First-principles data

According to r²SCAN+U, Ni4TeO8 (P-1, no. 2) (remark: the magnetic order is undecided) has a largest atomic moment of 1.69 μB, a magnetisation of 0.16 T and a lead of parallel spins over the best other order of -39 meV per magnetic atom.

At the r²SCAN level, CaCo2Ni3 (P6/mmm, no. 191) shows a largest atomic moment of 1.99 μB, a magnetisation of 0.79 T, a size of the spin polarisation at Fermi level of 83 % and a lead of parallel spins over the best other order of 10.1 meV per magnetic atom.

At the r²SCAN level, gadolinium diboride (C2/m, no. 12) shows a largest atomic moment of 7.00 μB, a magnetisation of 0.00 T, a size of the spin polarisation at Fermi level of 0.0 % and a lead of parallel spins over the best other order of -8 meV per magnetic atom.

At the r²SCAN+U level, Mn3Pd2F10 (Pnnm, no. 58) shows a largest atomic moment of 4.20 μB, a magnetisation of 0.00 T and a lead of parallel spins over the best other order of -77 meV per magnetic atom.

At the r²SCAN level, Cs2CuF4 (I4/mmm, no. 139) shows a largest atomic moment of 0.75 μB, a magnetisation of 0.00 T and a lead of parallel spins over the best other order of -4 meV per magnetic atom.

At the r²SCAN+U level, TiVF6 (P2_1/c, no. 14) shows a largest atomic moment of 1.56 μB, a magnetisation of 0.32 T and a lead of parallel spins over the best other order of 2 meV per magnetic atom.

According to r²SCAN+rVV10, CaLaAs (I4/mmm) has a largest atomic moment of 0.09 μB, a magnetisation of 0.00 T, a size of the spin polarisation at Fermi level of 0.0 % and a lead of parallel spins over the best other order of -31 meV per magnetic atom.

According to r²SCAN+rVV10, NaCrIBr2 (Pnma, no. 62) has a largest atomic moment of 3.58 μB, a magnetisation of 0.34 T and a lead of parallel spins over the best other order of 17 meV per magnetic atom.